Formula & Symmetry & System & Functional & Remark & Result \\
\hline
FeC$_6$O$_2$N$_6$H$_8$ & C2/m & - & r2SCAN+rVV10 and HSE06 & - & frequency ω of the strongest infrared-active mode 3278 cm-1; integrated molar absorption coefficient of the strongest IR band 4896 km/mol; total IR intensity 12135 km/mol; maximum polar-mode LO frequency ω$_{LO}$ 3343 cm-1 \\
monoclinic CaSi$_2$O$_5$ & - & - & r2SCAN & - & rms displacement u$_{rms}$ of O along [100] at T = 298 K 0.070 Å; rms displacement of O along the b axis at 298 K 0.064 Å; root-mean-square displacement of oxygen along the c axis at 298 K 0.071 Å \\
C$_2$H$_6$KN$_4$O$_4$P & Fdd2 & - & r2SCAN & signs depend on the cell's orientation & SHG coefficient d$_{32}$ -1.06 pm/V; SHG coefficient d$_{31}$ 0.88 pm/V; SHG coefficient d$_{33}$ 0.05 pm/V \\
CaO$_3$ & Aea2 & - & r2SCAN & - & elastic modulus c$_{44}$ 26.4 GPa; elastic modulus c$_{55}$ 37.3 GPa; elastic modulus c$_{66}$ 46.8 GPa \\
IrSbS & Pca2$_1$ & - & r2SCAN & - & longitudinal piezoelectric e constant maximised over direction 0.18 C m⁻²; effective d$_{33}$ along the optimum direction 0.7 pC/N; largest shear component of the piezoelectric strain tensor 1.8 pC/N; absolute hydrostatic piezoelectric constant d$_h$ 0.4 pC/N; largest longitudinal piezoelectric voltage constant 4.2 mV m/N; largest squared thickness coupling factor 0.1 % \\
Ca$_4$NF$_5$ & Immm & - & r2SCAN & - & rms displacement u$_{rms}$ of Ca along [100] at T = 298 K 0.079 Å; rms displacement of Ca along the b axis at 298 K 0.083 Å; root-mean-square displacement of calcium along the c axis at 298 K 0.087 Å; rms displacement u$_{rms}$ of N along [100] at T = 298 K 0.074 Å; rms displacement of N along the b axis at 298 K 0.079 Å; root-mean-square displacement of nitrogen along the c axis at 298 K 0.091 Å \\
SnGa$_2$Se$_4$ & Cccm & - & r2SCAN+SOC & - & Seebeck coefficient along a at zero doping and T = 900 K -612 μV K⁻¹; intrinsic Seebeck coefficient along the b axis at 900 K 235 μV K⁻¹; thermopower S (undoped, c direction, 900 K) 109 μV K⁻¹ \\
Tl6TeO12 & R-3 & - & r2SCAN+SOC & The undoped crystal's own electrons and holes change the coefficient by 10 μV/K or more up to 10²⁰ per cm³ at 300 K, up to 10²¹ at 600 K and up to 10²¹ at 900 K, and the second set's often at heavier doping and lower temperature too. Those values, of which some even have their sign reversed, hang on the gap, and on giving electrons and holes the same relaxation time. r2SCAN usually makes a gap too narrow. HSE06 gives these bands a gap of 0.81 eV; The holes are so heavy that they may hop rather than move in bands, which the calculation assumes & Seebeck coefficient at zero doping and 300 K with 1/τ(E) ∝ DOS(E) -104 μV K⁻¹; Seebeck coefficient at zero doping and 600 K with 1/τ(E) ∝ DOS(E) -71 μV K⁻¹; Seebeck coefficient at zero doping and 900 K with 1/τ(E) ∝ DOS(E) -58 μV K⁻¹ \\
C$_{10}$H$_8$Cl$_2$MnN$_2$ & Pban & - & r2SCAN+rVV10 & without LO-TO splitting & maximum zone-center phonon frequency (no LO-TO splitting) 3175 cm-1 \\
arsenopyrite-type RuAsS & - & at 300 kelvin & r2SCAN & - & phonon frequency below which 50% of the heat is carried for a grain size of 100 nm 122 cm-1; phonon frequency below which 90% of the heat is carried for a grain size of 100 nm 201 cm-1 \\
ScNi$_2$BiO$_6$ & R3 & at 300 kelvin & r2SCAN+U & - & lattice component of thermal conductivity (κ$_l$) 11 W/(m·K); k$_L$ (no isotope scattering) 11 W/(m·K); lattice thermal conductivity at a grain size of 100 nm 5.1 W/(m·K); thermal diffusivity due to phonons 3.8 mm²/s; C$_V$ 2.87 MJ/(m³ K); C$_v$-weighted anharmonic phonon linewidth as % of frequency 1.4 \\
Cs2Gd6N2Te7 & C2/m & - & r2SCAN+rVV10 & - & square root of the per-axis mean-square displacement (MSD) of Cs at 298 K 0.158 Å; square root of the per-axis mean-square displacement (MSD) of Gd at 298 K 0.096 Å; square root of the per-axis mean-square displacement (MSD) of N at 298 K 0.095 Å; square root of the per-axis mean-square displacement (MSD) of Te at 298 K 0.113 Å \\